Computed values

compound & system & method & remark & lower limit of log10 of the uptake-rate ratio Co(0001)/SiO2 at 250 °C & upper bound on log10 of the uptake-rate ratio, Co(0001) to SiO2, at 250 °C \\
\hline
bare Co(0001) versus amorphous SiO2 with 4.1 OH per nm² & initial uptake of (ethylcyclopentadienyl)(pyrrolyl)ruthenium with no inhibitor, precursor at 10 Pa & transition-state theory on optB88-vdW//r²SCAN+rVV10 (no better than guessing on published processes) & r2SCAN+rVV10 missed its lab check on sticking probabilities; first steps on ideal surfaces, not a film's selectivity; one patch of a glass that a learned potential made; the limits are for a further step that takes 1 s or no time; the slab has a lower form; this approach missed its lab check on selectivity; uptake on Co(0001) may be too high; uptake on SiO2 is rough & 0.0 & 2.4 \\